Simulation summary

| compound | case | functional | remark | result |
|---|---|---|---|---|
| gaseous ZrMe | name: methylzirconium | PBE0-D3(BJ)//ωB97X-D3(BJ) | not checked against measurements | vertical detachment energy of the anion 0.75 eV |
| gaseous W(OMe) | name: methoxotungsten | ωB97M-V//ωB97X-D3(BJ) | not checked against measurements | vertical detachment energy of the anion 1.19 eV |
| gaseous CuCp(C2Me2) | name: (2-butyne)(cyclopentadienyl)copper | PBE0-D3(BJ)//ωB97X-D3(BJ) | not checked against measurements; the ion is at best metastable | vertical detachment energy of the anion 2.11 eV |
| gaseous CoO | name: cobalt monoxide | B2GP-PLYP-D3(BJ)//ωB97X-D3(BJ) | not checked against measurements; the double hybrid and the other functionals disagree; a ground state's spin is unsure; spin-contaminated | vertical detachment energy of the anion 2.29 eV |
| gaseous Y(EtCp) | name: (ethylcyclopentadienyl)yttrium | ωB97M-V//ωB97X-D3(BJ) | not checked against measurements | vertical detachment energy of the anion 0.28 eV |
| gaseous AlH3(PMe3) | name: trihydrido(trimethylphosphine)aluminium | r²SCAN-D4//ωB97X-D3(BJ) | not checked against measurements; the ion is at best metastable | vertical photodetachment energy of the anion (loosely associated fragments) 1.42 eV |
| gaseous Ir(EtCp)(CO) | name: carbonyl(ethylcyclopentadienyl)iridium | B2GP-PLYP-D3(BJ)//ωB97X-D3(BJ) | not checked against measurements | vertical detachment energy of the anion 1.97 eV |
| gaseous ZrF4(NMe3) | name: tetrafluoro(trimethylamine)zirconium | ωB97M-V//ωB97X-D3(BJ) | not checked against measurements; the ion is at best metastable | vertical detachment energy of the anion 0.83 eV |
| gaseous IrCp(CO) | name: carbonyl(cyclopentadienyl)iridium | r²SCAN-D4//ωB97X-D3(BJ) | not checked against measurements | vertical detachment energy of the anion 1.73 eV |
| gaseous MoO2H | name: hydridodioxomolybdenum | B2GP-PLYP-D3(BJ)//ωB97X-D3(BJ) | not checked against measurements; spin-contaminated | vertical detachment energy of the anion 2.93 eV |
| gaseous C2F2 | name: difluoroacetylene | ωB97M-V//ωB97X-D3(BJ) | not checked against measurements; spin-contaminated | vertical detachment energy of the anion 2.29 eV |
| gaseous N2O | name: nitrous oxide | B2GP-PLYP-D3(BJ)//ωB97X-D3(BJ) | not checked against measurements; the ion is at best metastable | vertical detachment energy of the anion 1.46 eV |
| gaseous MoCp(NO) | name: (cyclopentadienyl)(nitrosyl)molybdenum | ωB97M-V//ωB97X-D3(BJ) | not checked against measurements; spin-contaminated | vertical detachment energy of the anion 1.60 eV |
| gaseous CoCp(N2) | name: (cyclopentadienyl)(dinitrogen)cobalt | B2GP-PLYP-D3(BJ)//ωB97X-D3(BJ) | not checked against measurements; spin-contaminated; not a one-electron transition, so may not be a spectrum's first strong band | vertical detachment energy of the anion 1.29 eV |
| gaseous IrBr4 | name: iridium tetrabromide | B2GP-PLYP-D3(BJ)//ωB97X-D3(BJ) | not checked against measurements | vertical detachment energy of the anion 4.37 eV |
| gaseous IrCp(C2H4)(CO) | name: carbonyl(cyclopentadienyl)(ethylene)iridium | r²SCAN-D4//ωB97X-D3(BJ) | not checked against measurements; the ion is at best metastable | vertical detachment energy of the anion 0.80 eV |
| gaseous RhHCl2 | name: dichlorohydridorhodium | PBE0-D3(BJ)//ωB97X-D3(BJ) | not checked against measurements | vertical detachment energy of the anion 3.52 eV |
| gaseous FeBr | name: iron monobromide | B2GP-PLYP-D3(BJ)//ωB97X-D3(BJ) | not checked against measurements | vertical detachment energy of the anion 1.59 eV |
| gaseous PtO2 | name: platinum dioxide | ωB97M-V//ωB97X-D3(BJ) | not checked against measurements; the double hybrid and the other functionals disagree; spin-contaminated | vertical detachment energy of the anion 3.21 eV |
| gaseous MnCl3 | name: manganese trichloride | CCSD(T)//ωB97X-D3(BJ) | not checked against measurements; spin-contaminated | vertical detachment energy of the anion 5.54 eV |
| gaseous Fe(CO)2(NO)2 | name: dicarbonyldinitrosyliron | ωB97M-V//ωB97X-D3(BJ) | not checked against measurements; spin-contaminated; not a one-electron transition, so may not be a spectrum's first strong band | vertical detachment energy of the anion 2.50 eV |
| gaseous IrOCl3 | name: trichlorooxoiridium | CCSD(T)//ωB97X-D3(BJ) | not checked against measurements; a ground state's spin is unsure; spin-contaminated; lacks the spin-orbit correction | vertical detachment energy of the anion 4.61 eV |
| gaseous ZrF4(OMe2) | name: (dimethyl ether)tetrafluorozirconium | r²SCAN-D4//ωB97X-D3(BJ) | not checked against measurements; the ion is at best metastable | vertical detachment energy of the anion 1.07 eV |
| gaseous Zr(NEt2) | name: (diethylamido)zirconium | B2GP-PLYP-D3(BJ)//ωB97X-D3(BJ) | not checked against measurements; spin-contaminated; an electronic state is unsure | vertical detachment energy of the anion 0.43 eV |